formula, symmetry, method, work function φ [eV]
Nb₂RuIr₃(111) surface, "Cmmm, orthorhombic", DFT-r2SCAN, 4.36
Sc₄Bi₃Te(201) surface, "Cmmm, orthorhombic", DFT-r2SCAN, 3.76